| crystal | symmetry | system | functional | remark | calculated bandgap energy [eV] | measured |
|---|---|---|---|---|---|---|
| monoclinic ordered Si0.5Ge0.5 | #8 | - | HSE06@PBE | doubtful: the step to a band edge, which was taken from another method's bands, may not hold here | 0.8 | Si0.5Ge0.5 (alloy, amorphous): optical gap 1.43 eV (film, hydrogenated a-Si,Ge:H, about 50 at.% Ge, magnetron sputtered, Tauc plot) |
| monoclinic gallium aluminum antimonide GaAl5Sb6 | #6 | +1.12% shear deformation between [010] and [100] | HSE06@PBE | - | 1.4 | - |
| orthorhombic AgInClBr | #38 | ε_[100] = -1%, uniaxial | HSE06@PBE | - | 1.8 | - |
| tetragonal HgGeF6 | #123 | - | r²SCAN+D3(BJ) | - | 0.0 | - |
| trigonal ordered In0.5Ga0.5P | #156 | ε_[1-100] = -2%, uniaxial | HSE06@PBE | - | 1.2 | unstrained In0.5Ga0.5P (phase not stated): band gap 1.8 eV |
| trigonal ordered MoSe0.5Te1.5 | #156 | uniaxial ε_[0001] = -3%, ε⊥ = 0 | rev-vdW-DF2 | - | 0.4 | - |
| tetragonal copper cadmium zinc oxide Cu2CdZnO4 | #123 | - | HSEsol | - | 0.0 | - |
| La2YScO6 | Amm2 | - | r2SCAN | - | 3.8 | - |